Simulation summary

## gas-phase insertion reaction of SiHCl with Si(CH3)4 giving CH3SiHClSi(CH3)2CH3
transition-state theory with Eckart tunneling on CCSD(T)//ωB97X-D3(BJ) results
remark: the same calculation in ωB97M-V missed its lab check on rates; may be far slower at low pressure
log10 of the rate constant in cm³ molecule⁻¹ s⁻¹ (100 °C, high-pressure limit): -25.3
log10 of the rate constant in cm³ molecule⁻¹ s⁻¹ (200 °C, high-pressure limit): -23.0
log10 of the rate constant in cm³ molecule⁻¹ s⁻¹ (300 °C, high-pressure limit): -21.5
log10 of the rate constant in cm³ molecule⁻¹ s⁻¹ (400 °C, high-pressure limit): -20.4

## amorphous Ta2O5, one triplet O2 molecule, at one cell's lowest site, centred 2.51 Å from the nearest atom of the undisturbed glass, closest contact O to O 2.62 Å
rev-vdW-DF2 on r2SCAN+rVV10 geometries results
remark: not checked against measurements; a learned potential made the glass; the search can miss sites where the gas takes an electron or reacts
solution energy (from the free gas, negative if bound): 0.10 eV

## AlI3 adsorbate on the CoAl(110) slab with mixed Al–Co termination and a pre-existing adlayer of 3.3 CH2CHCH2 units per nm², cell cross-section 0.91 nm^2
rev-vdW-DF2 results
remark: this method missed its lab check on clean surfaces
adsorption energy (negative if bound): -2.03 eV

## isolated slab with 6 metal-atom layers built from bulk ferroelectric Pca21 ZrO2 in the (010) orientation, spontaneous polarization along c, 2×1 cell, bare surfaces, co-doped with 1 Al (on Zr) and 1 H (interstitial) per 54 Å², dopants in the outermost cation plane
LDA on r2SCAN+rVV10 geometries results
remark: not checked against measurements
solution energy (taking up corundum and H2O and giving off monoclinic ZrO2): -0.918 eV per Al
change on doping in the vacuum-level step (face near the dopants minus far face): -0.89 eV